First-principles data

compound	system	theory	remark	eigenvalue of A(²⁹Si) closest to zero [MHz]	²⁹Si hyperfine parameter A<sub>2</sub> (principal values ordered by magnitude) [MHz]	largest-magnitude principal component of A(²⁹Si) [MHz]
4H-SiC	Ir substituting for Si, 4H polytype, charge -1, spin 1, on the hexagonal site of Si, about Cs symmetry, nucleus: Si with 4 C at 1.85 to 1.90 Å, 3.11 Å from the atom with the most spin, mean of 2 alike	HSE06	the ground state is unsure; the isotropic part lacks core polarization	-13.1	-13.6	-15.4